Calculated properties

compound, case, functional, remark, ΔE_mix vs. isostructural 2D Sn2S3Se and 2D Hf2S3Se [meV atom⁻¹]
Hf3SnS6Se2, sheet, DFT (PBEsol), -, 42.76
HfSn3S6Se2, 2D sheet, HSE06 hybrid DFT, doubtful: it includes the strain energy of another functional's geometry, 40.67